Calculated properties

Compound & Space group & Case & Method & Ionization energy [eV] \\
\hline
KNaGdTaO5 & P4/nmm & (100) surface, 11.3 Å film & HISS & 5.51 \\